[PBEsol on rescaled r²SCAN geometries] RuO2 (ruthenium dioxide) (space group P4_2/mnm), Cl(i) diffusion, in its equilibrium configuration Cl kicks out a host O atom and occupies its site (remark: not checked against measurements; run without spin, though r2SCAN would give the crystal moments; an unconverged hop may be higher; reaching this path from the most stable site may cost more): classical migration barrier in the [001] direction (no zero-point correction) = 0.61 eV, activation energy for migration parallel to [001] including r2SCAN zero-point energy = 0.59 eV